Simulation summary

Q: What does r2SCAN on HSE06 geometries give for a pair made of substitutional Sc on the Ga site and interstitial N in wurtzite GaN (#186) (charge +1, spin 1, about Cs symmetry, nucleus: Ga with 4 N at 1.95 to 1.96 Å, 3.62 Å from the atom with the most spin)?
A: The ⁶⁹Ga nuclear quadrupole coupling eQV_zz/h is 1.59 MHz and the net spin within the atom's Voronoi cell is 0.000 electrons.

Task: estimate the r2SCAN-D4//ωB97X-D3(BJ) result for the gas-phase dissociative ionization e⁻ + La(NH2)(NEtMe)2 → La(NH2)(NEtMe)⁺ + NEtMe + 2 e⁻ (remark: not checked against measurements).
Answer: thermochemical reaction threshold ΔE(0 K) 7.85 eV

Q: What does r2SCAN with a full core hole give for an O atom (neighbours Zn at 1.95 Å (which has 4 O), In at 2.10 Å (6 O), In at 2.12 Å (6 O), Zn at 2.34 Å (5 O)) in amorphous In-Zn-O with In:Zn = 1:1 (defect-free, quenched sample 5, 1 eV broadening, energy scale calibrated to ZnO's measured peak) (remark: not checked against measurements; a learned potential made the glass)?
A: The O K-edge XAS peak cross-section (1st of 4 peaks) is 1.08 Mb, the O K-edge XAS peak cross-section (peak 2 of 4) is 0.78 Mb, the absolute height of the 3rd of 4 oxygen K-edge absorption peaks is 0.69 Mb and the O K-edge absorption cross section at the 4th of 4 peaks is 0.30 Mb.

Task: estimate the LAK on r2SCAN geometries result for an In atom (bonded to 5 O; to 6 O without the defect; 2.39 Å from the defect) at an O vacancy (charge +2; the missing O was bonded to 1 In and 2 Ga; nearest metals Ga at 1.8 Å, In at 2.4 Å, Ga at 2.7 Å, Ga at 3.2 Å and In at 3.6 Å) in amorphous In-Ga-Zn oxide (In:Ga:Zn = 1:1:2) (remark: such values missed their lab check, which had only other elements; a learned potential made the glass).
Answer: indium-115 quadrupolar coupling C_Q -199 MHz